{"compound": "SiHN(C(CH₃)(NCH₃))(CH₃)* → Me-amd* + SiH* on the Ni(111) surface", "system": "Me-amd: N,N'-dimethylacetamidinate", "method": "r2SCAN+rVV10//rev-vdW-DF2", "remark": "not checked against measurements", "reaction energy (each species adsorbed separately) [eV]": -0.09}
{"compound": "clean tungsten (110) surface", "system": "reaction [C5H7O2]* + Mo(NtBu)2(NMe2)2 → NMe2* + [C5H7O2]Mo(NtBu)2(NMe2)* (Mo(NtBu)2(NMe2)2 = bis(tert-butylimido)bis(dimethylamido)molybdenum) at a full inhibitor layer of acetylacetone (enol) (bound by Hacac → C5H7O2* + ½ H2; 2.7 per nm²), less one molecule per cell,, A = 1.48 nm² per cell", "method": "rev-vdW-DF2//r2SCAN+rVV10", "remark": "not checked against measurements", "reaction energy (from the separated reactants to the adsorbed products) [eV]": -0.44}
{"compound": "elementary step CH₂NH* + * → CHNH* + H* on Mo(111)", "method": "rev-vdW-DF2", "remark": "not checked against measurements", "reaction energy (each species adsorbed separately) [eV]": -0.07}
{"compound": "dissociation step *SiH₃SiHSiH₃ → *SiH₃SiH + *SiH₃ on the (100) facet of CoSi terminated by both Co and Si", "method": "rev-vdW-DF2", "remark": "not checked against measurements", "reaction energy (each species adsorbed separately) [eV]": 0.38}
{"compound": "the reaction CO2* → CO* + O* on N/Ti-terminated TiN(100)", "method": "RPBE//rev-vdW-DF2", "remark": "not checked against measurements", "reaction energy (each species adsorbed separately) [eV]": -0.31}
{"compound": "CHNH(ads) → CNH(ads) + H(ads) on Si-terminated NiSi₂(111)", "method": "rev-vdW-DF2", "remark": "not checked against measurements", "reaction energy (each species adsorbed separately) [eV]": 0.63}
{"compound": "non-crystalline SiO₂ with 4.1 surface OH groups per square nanometer", "system": "reaction C4H10O3P* + H* → C4H10 + HO3P* at a full inhibitor layer of butylphosphonic acid (bound by BuPO3H2 + OH* → PC4H10O3* + H2O; 3.4 per nm²), A = 1.45 nm² per cell", "method": "ωB97M-V//r2SCAN+rVV10", "remark": "r2SCAN+rVV10 missed its lab check on layers' densities and losses; one patch of a glass that a learned potential made; other bonds change too; the slab has a lower form", "reaction energy (to the adsorbed products) [eV]": 2.51, "reaction energy (to the separated products) [eV]": 3.07, "desorption energy of the gaseous product [eV]": 0.57}
{"compound": "surface reaction CH₃CNCH* → CH₃CNC* + H* on the Ni-terminated δ-Ni₂Si(100) surface (axes b < a < c)", "method": "RPBE//rev-vdW-DF2", "remark": "not checked against measurements", "reaction energy (each species adsorbed separately) [eV]": 0.40}